Simulation summary

ZrSn2S2Se4 (Cm), at 2 GPa | optPBE-vdW (remark: doubtful: the gap is so narrow that the bands may be crossed or inverted) | computed minimum direct energy gap: 0.469 eV